DFT results

- Ga4TeSe3 in P3m1, No. 156: r2SCAN+D4 (remark: doubtful: it includes the strain energy of another functional's geometry) ΔE relative to the P-3m1 ordered structure (17% unlike pairs) -0.122 meV per atom